First-principles data

HSE06 on r2SCAN+rVV10 geometries predicts that the perovskite polymorph of CaTiO3 ((001) film at -3% biaxial strain, space group Pm) (remark: not checked against measurements) has a computed band gap of 4.31 eV.
TASK on r2SCAN geometries gives the P-4m2 phase of Si3Ge in which gallium substitutes for 12.5% of the germanium atoms (1.5×10²¹ dopants per cm³) (ordered alloy, periodic array of neutral dopants, at the undoped r2SCAN lattice, no spin-orbit coupling) (remark: not checked against measurements) an energy of the conduction valley at 0.33 of the way from Γ to Z relative to the band edge (undoped host) of 0.254 eV and a change on doping in the energy of the conduction valley at 0.33 of the way from Γ to Z relative to the band edge of -0.028 eV.
HSE06 ΔSCF on r2SCAN+rVV10 geometries predicts that a C atom (in C4H12NSi; bonded to 3 H and Si; one of 2 alike) of the adsorbed product of the step O-H* + SiMe2(NMe2)2 → O-SiMe2(NMe2)* + HNMe2 on amorphous SiO2 with 4.1 OH per nm² (coverage 0.69 per nm²) (remark: not checked against measurements; one small patch, and a learned potential made the glass; the surface is metastable, as it has a lower form; the product may have lower forms) has a core-level C 1s binding-energy shift (relative to C bonded to 3 H and Si in gaseous SiMe2(NMe2)2) of 0.41 eV.
HSE06 predicts that a C_O center in magnesia (Fm-3m, cubic) (charge +2, spin 1, about C2v symmetry, nucleus: O with 1 C at 1.39 Å and 4 Mg at 1.96 to 2.38 Å, 1.39 Å from the atom with the most spin) (remark: this charge is never the stable one) has a net p spin on the atom (in its PAW sphere) of 0.186 electrons.
r²SCAN gives an O atom (bonded to 3 In; 3.26 Å from the defect) at interstitial H (charge -1; as a hydroxyl; nearest metals In at 2.7 Å, In at 2.7 Å, Ga at 2.9 Å, In at 3.0 Å and In at 3.0 Å) in amorphous In-Ga oxide (In:Ga = 1:1) (remark: not checked against measurements; a learned potential made the glass; metals trap two of the electrons, and in HSE06 such forms are almost never as stable as charge +1; without the cell's charged background, about 0.2 eV higher per unit of positive charge; with the core hole its sign may differ) an initial-state O 1s binding-energy shift (relative to its element's mean in the defect-free film) of -0.34 eV and an initial-state O 1s binding-energy shift (relative to the same atom without the defect) of -0.20 eV.
ωB97M-V//ωB97X-D3(BJ) gives the gas-phase dissociative electron attachment e⁻ + IrCp(CO)(PMe3) → IrCp(CO)⁻ + PMe3 (remark: not checked against measurements) a thermochemical threshold energy at 0 K of 1.55 eV.
r2SCAN+rVV10 predicts that Ga–Sc co-doped polar o-phase ZrO2 (Pca2_1) with Ga on 3.12% and Sc on 3.12% of cation sites, compensated by vacancies on 1.56% of O sites (stress-free, one quasi-random Zr30GaScO63 cell, uniform polarization reversal with the polar and spacer layers swapping roles) (remark: not checked against measurements) has a switching barrier of 36.0 meV per formula unit, an energy of the reversed state relative to the start, with the dopants left in place of 20.1 meV per formula unit and a spontaneous polarization (half the charge switched along c) of 47.5 μC/cm².
r²SCAN predicts that a C_i center in monoclinic hafnia (net spin 1 μB at charge -3 and 0 μB at charge -4, in a metastable form at charge -3) (remark: one charge is never the lowest (negative U); the same atoms are lower as another defect; the host also self-traps holes; such barriers missed their lab check, and real ones can be far lower) has a Marcus capture barrier (hole capture at charge -4) of 0.79 eV.
HSE06 gives Si DB with Si_2O backbonding near the interface of HfO2/SiO2/Si(001) (0.5 Å into the Si from interface 4, the lower (001) face of Si against SiO2, total charge 0, reaction: Si-H + H′2 → Si-H′ + HH′) (remark: one path at one site in one model; the reactants have a lower arrangement; this method missed its lab check) a forward barrier of 1.66 eV and a reaction energy (final less initial state) of -0.62 eV.
rev-vdW-DF2//r2SCAN+rVV10 gives the reaction SiCl4 → SiCl3* + Cl* on clean Ge(100)-p(2×2) with buckled dimers (1.28 nm² cell) (remark: r2SCAN+rVV10 missed its lab check on barriers; a lower path may exist) an activation barrier (from the adsorbed state) of 0.45 eV and a transition-state energy (relative to the separated reactants) of 0.06 eV.
harmonic transition-state theory on RPBE//rev-vdW-DF2 gives CoH(PF3)_ads → Co(PF3)_ads + H_ads on silicon-terminated CoSi2(111) a log10 of the forward rate constant in s⁻¹ (200 °C) of 11.9, a log10 of the forward rate constant in s⁻¹ (300 °C) of 12.2, a log10 of the forward rate constant in s⁻¹ (400 °C) of 12.3 and a log10 of the backward rate constant in s⁻¹ (300 °C, per site at unit coverages) of 10.5.
r2SCAN+rVV10//rev-vdW-DF2 gives the reaction BHOC(CF3)(CHC(CF3)(O))* → hfac* + BH* on Cu(111) (hfac: hexafluoroacetylacetonate) (remark: the same calculation in rev-vdW-DF2 missed its lab check) an activation barrier from the adsorbed reactant of 1.40 eV.
r2SCAN on r2SCAN+rVV10 geometries predicts that one N2 molecule in organosilicate glass (SiCOH) with one methyl group to three Si (modelled as Si30C10O55H30) (at one cell's bottleneck, centred 1.79 Å from the nearest atom of the undisturbed glass, closest contact N to H 2.48 Å) (remark: not checked against measurements; the glass is a bond-switching model; what the saddle joins is unconfirmed; the top is approximate, as no saddle converged) has a barrier to permeation (highest point of the easiest path through the glass, relative to the free gas) of 0.18 eV and a barrier to diffusion (highest point of the easiest path through the glass, relative to the lowest site) of 0.23 eV.
r²SCAN gives an O atom (bonded to 1 Ga and 2 Zn; 2.67 Å from the defect) at interstitial H (charge -1; as a hydroxyl; nearest metals Ga at 2.2 Å, Zn at 2.4 Å, In at 2.7 Å, Ga at 2.8 Å and Zn at 2.9 Å) in low-density a-InGaZnO4 (ρ = 5.53 g/cm³) (remark: not checked against measurements; a learned potential made the glass; metals trap two of the electrons, and in HSE06 such forms are almost never as stable as charge +1; includes a lasting rearrangement of the glass; without the cell's charged background, about 0.2 eV higher per unit of positive charge; with the core hole its sign may differ) an initial-state O 1s binding-energy shift (relative to its element's mean in the defect-free film) of -0.13 eV and an initial-state O 1s binding-energy shift (relative to the same atom without the defect) of -0.01 eV.
r²SCAN predicts that an O atom (bonded to 1 In, 1 Ga and 1 Zn; 3.11 Å from the defect) at interstitial H (charge -1; as H on metal; nearest metals In at 1.7 Å, Ga at 2.5 Å, Ga at 2.6 Å, Zn at 3.2 Å and Ga at 3.3 Å) in amorphous phase of In-Ga-Zn-O with 2:2:1 cation stoichiometry (remark: not checked against measurements; a learned potential made the glass; usually not the lowest form at this charge; includes a lasting rearrangement of the glass; without the cell's charged background, about 0.2 eV higher per unit of positive charge; with the core hole its sign may differ) has an initial-state O 1s binding-energy shift (relative to its element's mean in the defect-free film) of -0.23 eV and an initial-state O 1s binding-energy shift (relative to the same atom without the defect) of -0.16 eV.
HSE06 on r2SCAN geometries gives an In atom (neighbours O at 2.06, 2.11, 2.12, 2.15 and 2.20 Å; nearest metal In at 3.13 Å; 2.78 Å from the defect) at interstitial H (charge 0; as H on metal; nearest metals Zn at 1.7 Å, Zn at 2.4 Å, In at 2.8 Å, In at 3.1 Å and Zn at 3.2 Å) in a-In-Zn-O (cation ratio In:Zn = 2:1) (remark: a learned potential made the glass; the structure isn't a minimum in HSE06; this method's Ga and In couplings were 30 to 70% too small in two measured radicals; the isotropic part lacks core polarization; this form is never the stable one in HSE06) an isotropic ¹¹⁵In hyperfine coupling of -41.4 MHz, a principal ¹¹⁵In hyperfine value (smallest in size) of -40.4 MHz, a principal ¹¹⁵In hyperfine value (middle in size) of -41.6 MHz and a principal ¹¹⁵In hyperfine value (largest in size) of -42.2 MHz.
ωB97M-V//PBE0-D3(BJ) predicts that the gas-phase reaction GeH3(NHtBu) → GeH3(NH2) + Me2C=CH2 (remark: not checked against measurements) has a reaction enthalpy at 298 K of 62.8 kJ/mol, a Gibbs energy of reaction at 298 K and 1 bar of 10 kJ/mol, a Gibbs energy of reaction at 500 K and 1 bar of -26 kJ/mol and a Gibbs energy of reaction at 700 K and 1 bar of -62 kJ/mol.
r2SCAN+rVV10 + SOC predicts that C-for-Te substitution in a freestanding 2H-phase WTe2 monolayer (remark: such values missed their lab check) has a transition level above valence band (0/-1) of 0.62 eV, a transition level below conduction band (0/-1) of 0.24 eV, a transition level relative to the vacuum level (0/-1) of -3.97 eV, a transition level above valence band (-1/-2) of 1.33 eV, a transition level below conduction band (-1/-2) of -0.47 eV and a transition level relative to the vacuum level (-1/-2) of -3.26 eV.
a collision-limit estimate on PBE0-D3(BJ) gives the gas-phase reaction SiH3Me → SiH2Me + H (remark: not checked against measurements) a log10 of an upper bound on the high-pressure rate constant in s⁻¹ (200 °C) of -23.3, a log10 of an upper bound on the high-pressure rate constant in s⁻¹ (300 °C) of -16.2 and a log10 of an upper bound on the high-pressure rate constant in s⁻¹ (400 °C) of -11.2.
HSE06 on r2SCAN geometries gives the O atom (of those within 4 Å) whose 1s level changes most at an O vacancy holding one H (charge +1) in amorphous phase of In-Ga-Zn-O with 5:1:6 cation stoichiometry (remark: such values missed their lab check; a learned potential made the glass; some sites include a lasting rearrangement of the glass) a size of the quadrupole coupling C_Q of ¹⁷O (mean over 12 sites) of 3.15 MHz, a size of the quadrupole coupling C_Q of ¹⁷O (lowest of 12 sites) of 1.54 MHz, a size of the quadrupole coupling C_Q of ¹⁷O (highest of 12 sites) of 5.54 MHz and a scatter (1σ) of the size of the quadrupole coupling C_Q of ¹⁷O (over 12 sites) of 1.24 MHz.
PBEsol on r2SCAN+rVV10 geometries gives rutile TiO2 with 1 N for O and 1 interstitial H in 8 formula units (lowest arrangement found, stress-free, space group Cm, the ideal rutile cell's axes a ≤ b) (remark: this method missed its lab check) an optical permittivity along a of 7.40, an optical permittivity along b of 7.52 and an optical permittivity along c of 8.79.
LDA predicts that perovskite SrTiO3 with 1 Na for Sr and 1 F for O in 4 formula units (lowest arrangement found, stress-free, space group Cm, pseudocubic axes a ≤ b ≤ c, single domain at 0 K and fixed strain) (remark: the same calculation in r2SCAN+rVV10 missed its lab check; functionals disagree over twofold along one direction; the cell is polar, so this may be a frozen ferroelectric's response; omits the quantum motion that keeps real SrTiO3 non-polar) has a mean static permittivity of 101, a static permittivity along a of 82.4, a static permittivity along b of 153 and a static permittivity along c of 67.0.
harmonic transition-state theory on r2SCAN+rVV10//rev-vdW-DF2 gives SiH2F2(ads) → SiHF2(ads) + H(ads) on Si-terminated C54-phase TiSi2(111) (remark: the same calculation in rev-vdW-DF2 missed its lab check on barriers; the path may rise further; only an estimate, as no saddle converged) a log10 of the forward rate constant in s⁻¹ (200 °C) of 11.6, a log10 of the forward rate constant in s⁻¹ (300 °C) of 11.7, a log10 of the forward rate constant in s⁻¹ (400 °C) of 11.8, a log10 of the backward rate constant in s⁻¹ (300 °C, per site at unit coverages) of 9.3 and a log10 of the reaction probability per collision from the gas (300 °C) of -0.5.
detailed balance with unit sticking on optB88-vdW//rev-vdW-DF2 predicts that Ru(chd)(CO)3 adsorbed on Ru(10-15) (chd: 1,3-cyclohexadiene) (remark: the same calculation in rev-vdW-DF2 missed its lab check on binding energies; some starts fell apart, so it may be short-lived) has a log10 of the desorption rate constant in s⁻¹ (200 °C) of -19.6, a log10 of the desorption rate constant in s⁻¹ (300 °C) of -12.5 and a log10 of the desorption rate constant in s⁻¹ (400 °C) of -7.6.